First-principles data

Q: What does PBE give for NiAl$_2$B$_6$ [C2/m] (remark: doubtful: it includes the strain energy of another functional's geometry)?
A: The heat of formation is -0.03 eV atom⁻¹.

Q: What does r2SCAN give for SnGeSi$_{10}$ [Cm] (remark: doubtful: it includes the strain energy of another functional's geometry)?
A: The heat of formation is 0.06 eV atom⁻¹.